When Cs5SbS4 (Cm, #8) is calculated with r2SCAN+rVV10, the calculated E_g is 1.97 eV.
When Cs2ScInBr6 (Fm-3m, #225) is calculated with HSE, the calculated E_g is 3.20 eV.
We ran r2SCANh on Na4Ga2SnO7 (P2_1, #4) and found that its calculated E_g is 3.62 eV.
We ran GGA-PBE on CeTiGeH (P4/nmm, #129) and found that its calculated E_g is 0.00 eV.